formula; case; functional; remark; result
Cl-modified α-Al₂O₃(0001) (O → 2 Cl, 2.9 nm⁻², from the bare surface); recoil ejection of AlCl from the surface, kick along the outward normal to the group fragment of 1 Al and 1 Cl as a whole, which has 2 Al-O and 2 Al-Cl bonds to the surface and whose Al lies 1.64 Å below the highest atom, 1.37 nm² cell at 0 K, one trajectory after a recoil of 9.496 eV, the departing fragment being the kicked atoms with any ligands that hung on them, less any that have broken away; r2SCAN molecular dynamics; may be off, as the trajectory didn't conserve energy well; "perpendicular kinetic energy of the ejecting fragment, t = 9.61 fs 8.05 eV; perpendicular kinetic energy of the ejecting fragment, t = 21.25 fs 5.70 eV; perpendicular kinetic energy of the ejecting fragment, t = 34.69 fs 4.22 eV; perpendicular kinetic energy of the ejecting fragment, t = 48.77 fs 3.38 eV; perpendicular kinetic energy of the ejecting fragment, t = 64.82 fs 2.69 eV; perpendicular kinetic energy of the ejecting fragment, t = 84.37 fs 2.07 eV"
initially bare amorphous HfO2, then modified (added HCl: 5.0 per nm²); recoil ejection of HfCl3 from the surface, kick along the outward normal to the group HfCl3 as a whole with ligands that it shared with its neighbours, which has 3 Hf-O and 2 Cl-Hf bonds to the surface and whose Hf lies 2.27 Å below the highest atom, 1.19 nm² cell at 0 K, one trajectory after a recoil of 11.77 eV, the departing fragment being the kicked atoms with any ligands that hung on them, less any that have broken away; r2SCAN molecular dynamics; "may be off, as the trajectory didn't conserve energy well; a learned potential made the glass"; "perpendicular kinetic energy of the ejecting fragment, t = 19.3 fs 9.66 eV; perpendicular kinetic energy of the ejecting fragment, t = 40.3 fs 6.64 eV; perpendicular kinetic energy of the ejecting fragment, t = 66.97 fs 4.25 eV; perpendicular kinetic energy of the ejecting fragment, t = 98.47 fs 2.99 eV; perpendicular kinetic energy of the ejecting fragment, t = 137.47 fs 1.89 eV; perpendicular kinetic energy of the ejecting fragment, t = 183.97 fs 1.36 eV"